Formula; System; Theory; Remark; Result
a-SiO2 with 4.1 surface OH sites per nm²; "etch step (*O)SiF3 + CH2F2(g) → *OCH2F + SiF4(g) (CH2F2 breaking the last Si-O back bond; once the site has reacted with 2 HF), surface Si with pre-reaction bonds to F of 1.56, 1.57 and 1.57 Å and to O of 1.60 Å, of which the 1.60 Å one breaks, lateral cell area 1.45 nm²"; r²SCAN+rVV10; "this method missed its lab check on barriers; one patch of a glass that a learned potential made; one site of one small amorphous model; the surface is metastable, as it has a lower form"; "activation energy Ea with respect to the adsorbed reactant state 2.04 eV; TS energy relative to isolated reactants 1.66 eV; ΔE‡_rev (adsorbed products → TS) 1.95 eV; overall reaction barrier, taken as the greatest climb from any state to a later one on the energy profile including desorption 2.04 eV"
Si(100)-(2×1), with one Cl on each dimer atom; reaction SiHCl3 → SiHCl2* + Cl* (opening one of the surface's Si-Si bonds), 1.18 nm² cell; HSE06-D3(BJ)//r²SCAN+rVV10; "r2SCAN+rVV10 missed its lab check on barriers; a higher saddle may lie on the way; an unconfirmed saddle"; "reaction barrier from the adsorbed state 3.27 eV; ETS relative to the separated reactants 2.94 eV"